ferrous chloride, two-dimensional structure, on the lattice of FeBr2 by r2SCAN => vacuum work function 5.63 eV
Hf1 N1 P1 Pb1, two-dimensional structure, -1.5% biaxial strain in its plane by PBE (remark: doubtful) => vacuum work function 4.78 eV